{"formula": "W2FeB6", "sg": "R-3m, no. 166", "xc": "r2SCAN", "density [g cm⁻³]": 9.92, "formation energy with respect to competing phases [meV atom⁻¹]": 73, "cohesive energy (E_coh) [eV atom⁻¹]": 6.66, "density of states at the Fermi level [per eV per atom]": 0.28}
{"formula": "Y2PdSi3", "sg": "P6/mmm, no. 191", "xc": "PBE", "cell volume per atom [Å^3/atom]": 19.6}